DFT results

4H-SiC, complex formed by S on the C site and vanadium on the Si site by DFT-r2SCAN => binding energy E_b (S_{C}^+2 + V_{Si}^+1 ⇌ (S_{C}–V_{Si})^+3, isolated defects minus complex) 0.04 eV, binding energy E_b (S_{C}^+2 + V_{Si}^0 ⇌ (S_{C}–V_{Si})^+2, isolated defects minus complex) 0.93 eV, binding energy E_b (S_{C}^+2 + V_{Si}^-1 ⇌ (S_{C}–V_{Si})^+1, isolated defects minus complex) 1.98 eV, binding energy E_b (S_{C}^+1 + V_{Si}^-1 ⇌ (S_{C}–V_{Si})^0, isolated defects minus complex) 1.62 eV
monoclinic HfO2 [P21/c], Sr on Hf's site next to Ti on Hf's site by DFT-r2SCAN (remark: the host may rearrange around Sr_Hf–Ti_Hf(+1); a lower state of Sr_Hf–Ti_Hf(+1) may be missing; the host may rearrange around Sr_Hf(+1)) => binding energy E_b (Sr_{Hf}^+1 + Ti_{Hf}^0 ⇌ (Sr_{Hf}–Ti_{Hf})^+1, isolated defects minus complex) 0.76 eV